compound, case, theory, remark, result
clean (110) surface of tungsten, "reaction acetone → C3H5O* + H* (by C-H scission), 1.13 nm² surface unit cell, gas-phase pressure of 10 Pa", transition-state theory on rev-vdW-DF2//r2SCAN+rVV10, this method missed its lab check on sticking probabilities; the adsorbed molecule has a nearly broken bond, "log10 of the site-normalised net rate (s⁻¹) at 150 °C, parallel reactions not considered 4.5; log10 of the site-normalised net rate (s⁻¹) at 250 °C, parallel reactions not considered 4.5; log10 of the site-normalised net rate (s⁻¹) at 350 °C, parallel reactions not considered 4.4; log10 of the site-normalised net rate (s⁻¹) at 450 °C, parallel reactions not considered 4.4"
clean (110) surface of molybdenum, "reaction [O]* + MoO2Cl2 → Cl* + [O]MoO2Cl* at a full inhibitor layer of acetic acid (bound by AcOH → C2H3O* + O* + ½ H2; 3.9 per nm²), 1.54 nm² surface unit cell, gas-phase pressure of 10 Pa", transition-state theory on r2SCAN+rVV10, "not checked against measurements; an unconfirmed saddle; the product can fall back, so it assumes a further step that takes 1 s; with estimated vibrations", "log10 of the site-normalised net rate (s⁻¹) at 250 °C, parallel reactions not considered -5.3; log10 of the site-normalised net rate (s⁻¹) at 400 °C, parallel reactions not considered -4.1; log10 of the site-normalised net rate (s⁻¹) at 550 °C, parallel reactions not considered -5.0"
amorphous SiO2 surface with an OH density of 4.1 nm⁻², "reaction O-H* + HfI4 → O-HfI3* + HI at a full inhibitor layer of butylphosphonic acid (bound by BuPO3H2 + OH* → PC4H10O3* + H2O; 3.4 per nm²), 1.45 nm² surface unit cell, gas-phase pressure of 10 Pa", transition-state theory on rev-vdW-DF2//r2SCAN+rVV10, not checked against measurements; an unconfirmed saddle; one patch of a glass that a learned potential made; the separated products may be too high; the slab has a lower form; with estimated vibrations, "log10 of the site-normalised net rate (s⁻¹) at 150 °C, parallel reactions not considered -17.4; log10 of the site-normalised net rate (s⁻¹) at 250 °C, parallel reactions not considered -13.8; log10 of the site-normalised net rate (s⁻¹) at 350 °C, parallel reactions not considered -11.7"
clean TiN(100), "reaction RuO4 → RuO3* + O* at a full inhibitor layer of pyrrole (bound by pyrrole → C4H4N* + ½ H2; 3.9 per nm²), less one molecule per cell,, 1.78 nm² surface unit cell, gas-phase pressure of 10 Pa", transition-state theory on rev-vdW-DF2//r2SCAN+rVV10, "not checked against measurements; an unconfirmed saddle; other bonds change too; the inhibitors move aside, over an unknown barrier; with estimated vibrations", "log10 of the site-normalised net rate (s⁻¹) at 150 °C, parallel reactions not considered 4.3; log10 of the site-normalised net rate (s⁻¹) at 250 °C, parallel reactions not considered 4.3; log10 of the site-normalised net rate (s⁻¹) at 350 °C, parallel reactions not considered 4.2"
bare Cu(111), "reaction AlMe3 → AlMe2* + Me* (AlMe3 = trimethylaluminium) at a full inhibitor layer of butanethiol (bound by BuSH → C4H9S* + ½ H2; 6.1 per nm²), less one molecule per cell,, 1.48 nm² cell, gas at 10 Pa", transition-state theory on rev-vdW-DF2//r2SCAN+rVV10, "not checked against measurements; from a constrained structure, not a true saddle; the product can fall back, so it assumes a further step that takes 1 s; the top may be a constrained point on the way into the layer; with estimated vibrations", "log10 of the site-normalised net rate (s⁻¹) at 150 °C, parallel reactions not considered -14.2; log10 of the site-normalised net rate (s⁻¹) at 250 °C, parallel reactions not considered -13.9; log10 of the site-normalised net rate (s⁻¹) at 350 °C, parallel reactions not considered -13.7"
amorphous Ta2O5 surface with an OH density of 4.7 nm⁻², "reaction O-H* + Ru(tmm)(CO)3 → O-Ru(CO)3(tmm·H)* (Ru(tmm)(CO)3 = tricarbonyl(trimethylenemethane)ruthenium) at a full inhibitor layer of acetic acid (bound by AcOH + OH* → C2H3O2* + H2O; 3.9 per nm²), less one molecule per cell,, 1.27 nm² surface unit cell, gas-phase pressure of 10 Pa", transition-state theory on rev-vdW-DF2//r2SCAN+rVV10, "not checked against measurements; one patch of a glass that a learned potential made; the product can fall back, so it assumes a further step that takes 1 s; the slab has a lower form; with estimated vibrations", "log10 of the site-normalised net rate (s⁻¹) at 150 °C, parallel reactions not considered -8.8; log10 of the site-normalised net rate (s⁻¹) at 250 °C, parallel reactions not considered -9.9; log10 of the site-normalised net rate (s⁻¹) at 350 °C, parallel reactions not considered -10.6"
amorphous Al2O3 with 7.2 OH per nm², "reaction O-[C4H12NSi]* + AlMe3 → O-AlMe2* + [C4H12NSi]Me (AlMe3 = trimethylaluminium) at a full inhibitor layer of bis(dimethylamino)dimethylsilane (bound by SiMe2(NMe2)2 + H* → SiC4H12N* + C2H7N; 1.8 per nm²), 1.11 nm² cell, gas at 10 Pa", transition-state theory on ωB97M-V//r2SCAN+rVV10, "not checked against measurements; from a constrained structure, not a true saddle; one patch of a glass that a learned potential made; the slab has a lower form; with estimated vibrations", "log10 of the site-normalised net rate (s⁻¹) at 150 °C, parallel reactions not considered -9.4; log10 of the site-normalised net rate (s⁻¹) at 250 °C, parallel reactions not considered -5.2; log10 of the site-normalised net rate (s⁻¹) at 350 °C, parallel reactions not considered -4.3"
clean C54-TiSi2(001), "reaction HfCp(NMe2)3 → Hf(C5H5)(NMe2)2* + NMe2* (HfCp(NMe2)3 = (cyclopentadienyl)tris(dimethylamido)hafnium), 1.57 nm² surface unit cell, gas-phase pressure of 10 Pa", transition-state theory on optB88-vdW//r2SCAN+rVV10, "r2SCAN+rVV10 missed its lab check on sticking probabilities; a higher saddle may lie on the way; other bonds change too; the adsorbed molecule has a nearly broken bond; the product can fall back, so it assumes a further step that takes 1 s; the slab has a lower form", "log10 of the site-normalised net rate (s⁻¹) at 150 °C, parallel reactions not considered 1.9; log10 of the site-normalised net rate (s⁻¹) at 250 °C, parallel reactions not considered 1.3; log10 of the site-normalised net rate (s⁻¹) at 350 °C, parallel reactions not considered 0.6; log10 of the site-normalised net rate (s⁻¹) at 450 °C, parallel reactions not considered -1.9"